| Compound | Space group | Case | Functional | Remark | Valence band maximum below the vacuum level [eV] | lab value |
|---|---|---|---|---|---|---|
| GaInSSe | R3m | two-dimensional (2D) nanosheet, 1 ML | PBE0@PBE | doubtful | 7.18 | - |
| boron nitride | F-43m | (110) surface plane, 12.8-Å-thick slab | HSE06@PBE | - | 7.60 | - |
| In5P2As2Sb | Imm2 | (100) surface, 6.6 Å film | GGA-PBE | - | 4.97 | - |
| ordered Ge0.5Si0.5O2 | Cmmm | (100) surface plane, 12.3-Å-thick slab | r²SCAN | - | 8.42 | - |
| MgZnSe2 | R-3m | (10-10) surface, 7.7 Å film | r²SCAN | - | 5.26 | - |
| zinc blende cadmium(II) sulfide | F-43m | (110) surface plane, 14.6-Å-thick slab | PBE0@PBE | - | 7.02 | CdS (phase not stated): ionisation energy 6.7 eV (single crystal, (110) face, 1x1 surface) |
| Al2InP3 | P3m1 | (11-20) surface plane, 6.0-Å-thick slab | PBE0@PBE | - | 6.36 | - |
| α-germanium | - | (110) surface plane, 6.0 Å film with H-terminated surfaces | GGA-PBEsol | - | 4.56 | - |
| InGa5Te6 | Cm | sheet, 1 layer | r2SCAN+D4 | - | 5.18 | - |
| sodium hexafluoroarsenate | - | (001)-cut slab, approximately 8 Å thick, indexed in the ordered unit cell, with Br on the outermost F sites | HSE | - | 8.45 | - |
| Al2BAs3 | P3m1 | (11-20) surface, 3.8 Å film | PW91 | - | 5.36 | - |
| InAlAs2 | P3m1 | (11-20) surface, 4.1 Å film | GGA-PBEsol | - | 5.55 | - |
| ordered Si1.5Ge0.5C | Cc | (010) surface plane, 10.1-Å-thick slab | rSCAN | - | 5.03 | - |
| ordered Al0.5Ga0.5N | P-4m2 | (100) surface plane, 14.1-Å-thick slab | PBE+D3(BJ) | - | 5.62 | - |
| AlInCdO4 | R3m | (11-20) surface plane, 8.4-Å-thick slab | TPSS | - | 5.79 | - |
| hexagonal delafossite CuScO2 | - | (11-20) surface plane, 6.5-Å-thick slab | GGA-PBE | - | 4.47 | - |